Simulation summary

Crystal & Symmetry & System & Theory & Remark & Result \\
\hline
aqueous cleavage of the B-N bond of B(OH)2-NHB(NH2)2 (a cluster model of boron nitride) by water & - & pure water, 3 explicit water molecules added, via the associative pathway & r2SCAN-D4/SMD//B3LYP-D4 & this method missed its lab check & ΔG‡ at 25 °C (maximum rise in G from the reactants or any prior minimum) 69.0 kJ mol⁻¹; log10 of the Eyring rate constant per bond (s⁻¹) in pure water at 25 °C 0.7 \\
gaseous GaCl2(OtBu)⁻ & - & doublet, anion of: (tert-butoxo)dichlorogallium & ωB97X-D3(BJ) & - & distance from central Ga to ligand Cl 2.273 Å; Ga–O interatomic distance 1.845 Å; angle Cl-Ga-Cl 106 degrees; smallest Cl–Ga–O bond angle 109 degrees; maximum Cl-Ga-O angle 111 degrees \\
single gas-phase pair of neutral Co and Ni atoms & - & lowest electronic state found, relative to the separated-atom limit & scalar-relativistic LDA & not checked against measurements & energy relative to the separated atoms at R = 1.2 Å 20.58 eV; energy relative to the separated atoms at R = 1.3 Å 10.46 eV; energy relative to the separated atoms at R = 1.4 Å 4.319 eV; energy relative to the separated atoms at R = 1.5 Å 0.632 eV; energy relative to the separated atoms at R = 1.6 Å -1.527 eV; energy relative to the separated atoms at R = 1.8 Å -3.361 eV \\
F atom loss from gas-phase GeHF$_2$Cl⁻ to give GeHFCl⁻ & - & - & ωB97M-V//ωB97X-D3(BJ) & not checked against measurements & dissociation energy D_0 3.49 eV \\
reaction of the HF$_2$⁻ anion with In(OH)F(H$_2$O)–NHIn(OH)$_2$(H$_2$O) (model compound for InN) that cleaves the In–N linkage in water & - & 3 additional explicit water molecules, 1 M etchant, pathway in which the metal first binds the incoming group & ωB97M-V/C-PCM//B3LYP-D4 & this method missed its lab check; the metal has fewer neighbors than in many solids, so may react far more easily than its film; the metal may hold too few waters; ωB97M-V's barriers on metals are below measured ones; forms with a further bridge, which can be much lower, were left out & ΔG‡ at 25 °C (maximum rise in G from the reactants or any prior minimum) 78.1 kJ mol⁻¹; log10 k (Eyring, per bond, k in s⁻¹, 25 °C, 1 M etchant) -0.9 \\
single gas-phase pair of neutral Re and Hg atoms & - & for the lowest-energy unrestricted determinant found & scalar-relativistic r2SCAN & - & ⟨S^2⟩ at 1 Å separation 3.76; ⟨S^2⟩ at 1.1 Å separation 3.76; ⟨S^2⟩ at 1.2 Å separation 3.76; ⟨S^2⟩ at 1.3 Å separation 3.76; ⟨S^2⟩ at 1.4 Å separation 3.76; ⟨S^2⟩ at 1.5 Å separation 3.77 \\
nickel disilicide & Fm$\bar{3}$m & suspended (111)-oriented film, 1.24 nm in thickness,, 12-atomic-layer slab, Si-terminated on both sides, unrelaxed spacing of 0.78 Å to the subsurface Ni layer & r2SCAN & - & Fermi-level DOS per atom 0.296 states/(eV atom) \\
hydroxylated (0001) surface of α-Al$_2$O$_3$ at a bridging OH coverage of 15.3 nm⁻² & - & band of the symmetric C-H stretch of CH3 bonded to C (2 modes per cell) at the reacting site after the step O-H* + Hf(MeCp)2Me(OMe) → O-Hf(MeCp)2(OMe)* + CH4, cell covering 1.4 square nanometres & PBEsol & such values missed their lab check in r2SCAN+rVV10; the product may have lower forms & harmonic vibrational frequency (intensity-weighted average) 2929 cm^-1 \\
amorphous InGaZnO4 & - & Zn atom (bonded to 6 O; to 4 O without the defect; 3.64 Å from the defect) at interstitial H (charge -1; as H on metal; nearest metals In at 1.8 Å, In at 1.9 Å, Ga at 3.1 Å, Ga at 3.2 Å and Zn at 3.4 Å) & HSE06 on r2SCAN geometries & such values missed their lab check; a learned potential made the glass; usually not the lowest form at this charge; includes a lasting rearrangement of the glass & ⁶⁷Zn C_Q -12.3 MHz \\
diamond cubic silicon & Fd$\bar{3}$m & titanium interstitial (Ti$_{\mathrm{i}}$), net charge: +1, number of unpaired electrons: 3 & r2SCAN + T-matrix & not checked against measurements; leaves out scattering by the defect's spin or reorientation & resonant frequency of phonon–defect scattering 7.2 THz \\
Mo atom at an interstitial site inside a suspended 2H-MoTe$_2$ monolayer & - & - & dielectric-dependent range-separated hybrid r2SCAN & a charge is only barely stable & stable charge state at midgap Fermi level 0.00 e; highest thermodynamically stable charge state 2 e; most negative stable charge state -1 e \\
SiI$_3$N(C(CH$_3$)(NCH(CH$_3$)$_2$))(CH(CH$_3$)$_2$)* → SiI$_2$N(C(CH$_3$)(NCH(CH$_3$)$_2$))(CH(CH$_3$)$_2$)* + I* on the Ni-terminated δ-Ni$_2$Si(100) surface (axes b < a < c) & - & - & harmonic transition-state theory on optB88-vdW//rev-vdW-DF2 & the same calculation in rev-vdW-DF2 missed its lab check on barriers; further bonds break past the saddle & log10 k$_b$ (s⁻¹ per site, unit coverages) at 300 °C -6.1; log10 of the reactive sticking probability at 300 °C 0.0 \\